DFT results

Al2 Nb1 Rh1 in P4/mmm, #123
functional: DFT (PBEsol)
N(E) within ~0.2 eV of E_F: 0.387 states/eV per atom
G_Hill: 88.01 GPa
E_VRH: 226.4 GPa
elastic tensor component C11: 299.8 GPa
elastic tensor component C12: 108.1 GPa
elastic tensor component C13: 137.4 GPa

Ag2 Ba1 Ca1 Cu2 in P-3m1, #164
functional: DFT-LDA
N(E) within ~0.2 eV of E_F: 0.337 states/eV per atom

Al1 Ca1 Mg1 Pt2 in I-4m2, #119
functional: HSE06 hybrid DFT
N(E) within ~0.2 eV of E_F: 0.348 states/eV per atom

Ag2 Mg6 Pd1 in P-3m1, #164
functional: HSE06 hybrid DFT
N(E) within ~0.2 eV of E_F: 0.264 states/eV per atom

δ-Pd2Al3, under 3 GPa
functional: DFT-LDA
N(E) within ~0.2 eV of E_F: 0.223 states/eV per atom

Cu3 In1 Pd2 in P-62m, #189
functional: HSE06 hybrid DFT
N(E) within ~0.2 eV of E_F: 0.279 states/eV per atom

Sc2Co3Pt in R-3m
functional: HSE06 hybrid DFT
N(E) within ~0.2 eV of E_F: 0.369 states/eV per atom
spin polarization near E_F: -41.69 %
largest on-site spin moment: 1.906 μ_B

C2 N2 Nb3 W1 in Pmm2, #25
functional: mBEEF
N(E) within ~0.2 eV of E_F: 0.429 states/eV per atom

Cu1 Ni2 W1 in P4/mmm, #123
functional: HSE03
N(E) within ~0.2 eV of E_F: 0.380 states/eV per atom
avg. Fermi velocity v_F: 6.557 10⁵ m/s

Mn2FeGe in P4/mmm
functional: vdW-DF-cx
N(E) within ~0.2 eV of E_F: 0.682 states/eV per atom
avg. Fermi velocity v_F: 2.210 10⁵ m/s
spin polarization near E_F: 24.53 %
largest on-site spin moment: 2.012 μ_B

Nb2 Pd1 Te6 in C2/m, #12
functional: HISS
N(E) within ~0.2 eV of E_F: 0.187 states/eV per atom

Sr3InO in Pm-3m
functional: HSE06 hybrid DFT
N(E) within ~0.2 eV of E_F: 0.675 states/eV per atom

L12 Fe3Pt in Pm-3m, +1.5% biaxial strain in the (111) plane
functional: DFT (PBEsol)
N(E) within ~0.2 eV of E_F: 1.163 states/eV per atom
avg. Fermi velocity v_F: 3.044 10⁵ m/s
spin polarization near E_F: -44.17 %
largest on-site spin moment: 2.685 μ_B
strain-induced change in total energy: 5.439 meV/atom
avg. in-plane stress (+ = tension): 4.449 GPa
lab value: unstrained Fe3Pt (Cu3Au type, Pm-3m): ordered moment 2.7 μB (for Fe, 4.2 K, atomically ordered)

B2 Sc1 W1 in Amm2, #38
functional: HSE06 hybrid DFT
N(E) within ~0.2 eV of E_F: 0.266 states/eV per atom
avg. Fermi velocity v_F: 6.131 10⁵ m/s

Al1 Co1 Cu1 Ir1 in F-43m, #216
functional: DFT (PBEsol)
N(E) within ~0.2 eV of E_F: 1.044 states/eV per atom
avg. Fermi velocity v_F: 2.736 10⁵ m/s
spin polarization near E_F: -60.42 %
G_Hill: 78.52 GPa
E_VRH: 210.0 GPa
elastic tensor component C11: 256.0 GPa

Ca1 Mg3 in P63/mmc, #194, in the Mg3Y lattice
functional: SCAN+rVV10
N(E) within ~0.2 eV of E_F: 0.574 states/eV per atom

platinum ditelluride (PtTe2) in P-3m1, #164, uniaxial [11-20] strain of +0.5%
functional: DFT-LDA
N(E) within ~0.2 eV of E_F: 0.426 states/eV per atom
avg. Fermi velocity v_F: 6.014 10⁵ m/s
strain-induced change in total energy: 0.154 meV/atom
uniaxial stress (tension positive): 0.508 GPa

Mo1 Si1 in Pm-3m, #221
functional: HSE06 hybrid DFT
N(E) within ~0.2 eV of E_F: 0.926 states/eV per atom
avg. Fermi velocity v_F: 5.269 10⁵ m/s

Ge1 Sc1 Zn2 in P4/mmm, #123
functional: r²SCAN+SOC
N(E) within ~0.2 eV of E_F: 0.262 states/eV per atom
avg. Fermi velocity v_F: 9.080 10⁵ m/s

In2SnSb in R3m
functional: r2SCAN meta-GGA
N(E) within ~0.2 eV of E_F: 0.446 states/eV per atom
avg. Fermi velocity v_F: 8.216 10⁵ m/s
free-carrier plasma energy averaged over all directions: 6.158 eV
Drude plasma frequency for light polarized in the basal plane: 5.026 eV
free-carrier plasma energy in the c direction: 7.953 eV
orientationally averaged ρλ figure of merit: 13.14 10⁻¹⁶ Ω m²

Cs2NaCdF6 in Fm-3m
functional: rSCAN
N(E) within ~0.2 eV of E_F: 0.869 states/eV per atom

La1 Pd4 Rh2 in I4/mmm, #139
functional: r2SCAN meta-GGA
N(E) within ~0.2 eV of E_F: 0.927 states/eV per atom

Lu2SbTe in R3m, on the lattice of Y2SbTe
functional: LDA (VWN)
N(E) within ~0.2 eV of E_F: 0.616 states/eV per atom
avg. Fermi velocity v_F: 3.406 10⁵ m/s

Ti2Zr2N3 in C2/m
functional: r2SCAN meta-GGA
N(E) within ~0.2 eV of E_F: 0.366 states/eV per atom

Ag2 Ba1 Ni3 in P6/mmm, #191
functional: WC
N(E) within ~0.2 eV of E_F: 0.981 states/eV per atom

Mo3 V2 in R-3m, #166
functional: GAM
N(E) within ~0.2 eV of E_F: 0.611 states/eV per atom

Ge2 Ru1 in C2/m, #12, uniaxial [100] strain of -1%
functional: r²SCAN+rVV10
N(E) within ~0.2 eV of E_F: 0.199 states/eV per atom
strain-induced change in total energy: 1.533 meV/atom
uniaxial stress (tension positive): -3.152 GPa

Au1 Cu3 Zn4 in P4/mmm, #123, sheared by +1.5% between the [100] and [001] axes
functional: DFT (PBEsol)
N(E) within ~0.2 eV of E_F: 0.251 states/eV per atom
strain-induced change in total energy: 0.850 meV/atom
stress in shear: 1.356 GPa

Ca1 Ir2 Si2 Sr1 in P4mm, #99
functional: r2SCAN meta-GGA
N(E) within ~0.2 eV of E_F: 0.482 states/eV per atom
free-carrier plasma energy averaged over all directions: 3.697 eV
Drude plasma frequency for light polarized in the basal plane: 3.341 eV
free-carrier plasma energy in the c direction: 4.323 eV
orientationally averaged ρλ figure of merit: 18.29 10⁻¹⁶ Ω m²
product of resistivity and electron mean free path in the ab plane: 21.74 10⁻¹⁶ Ω m²

Al1 Ca1 La1 Pt1 in R3m, #160
functional: r2SCAN meta-GGA
N(E) within ~0.2 eV of E_F: 1.023 states/eV per atom
free-carrier plasma energy averaged over all directions: 2.398 eV
Drude plasma frequency for light polarized in the basal plane: 2.843 eV
free-carrier plasma energy in the c direction: 1.043 eV
orientationally averaged ρλ figure of merit: 29.56 10⁻¹⁶ Ω m²
product of resistivity and electron mean free path in the ab plane: 22.12 10⁻¹⁶ Ω m²

IrRh in I41/amd
functional: LAK
N(E) within ~0.2 eV of E_F: 1.069 states/eV per atom
avg. Fermi velocity v_F: 5.128 10⁵ m/s

Cu1 Ga1 Ni2 in I-4m2, #119, in the Ni2CuAl lattice
functional: DFT-LDA
N(E) within ~0.2 eV of E_F: 0.508 states/eV per atom
avg. Fermi velocity v_F: 5.013 10⁵ m/s
largest on-site spin moment: 0.000 μ_B